Mo(C6H6)(CO)3 adsorbed on Mo(110) precovered with 11.4 O per nm², 1.75 nm² cell by rev-vdW-DF2 (remark: the layer rearranges into a higher form than its reference, and a lower one may exist; the layer has a lower arrangement that the search missed) -> shortest bond from adsorbate Mo to surface Mo 2.85 Å, shortest bond from adsorbate C to surface Mo 2.09 Å, shortest bond from adsorbate O to surface Mo 2.06 Å, longest Mo-C bond length within the adsorbate 2.39 Å, longest C-C bond length within the adsorbate 1.42 Å, longest C-O bond length within the adsorbate 1.33 Å